Calculated properties

With r2SCAN, we obtain for an O atom (bonded to 2 In, 1 Ga and 1 Zn; to 1 In, 1 Ga and 1 Zn without the defect; 3.74 Å from the defect) at an O vacancy holding two H (charge +2; as one H on metal and a hydroxyl; the missing O was bonded to 3 Zn; nearest metals Zn at 1.8 Å, Zn at 2.2 Å, Zn at 2.5 Å, Zn at 3.2 Å and In at 3.7 Å) in amorphous InGaZnO<sub>4</sub> generated with a cooling rate of 270 K/ps (remark: not checked against measurements; a learned potential made the glass; without the cell's charged background, about 0.2 eV higher per unit of positive charge; with the core hole its sign may differ) a ΔE<sub>B</sub>(O 1s, initial state) with respect to the pristine-film O average of 0.71 eV and an O 1s BE shift (initial state only, same atom, defective minus pristine) of 0.19 eV.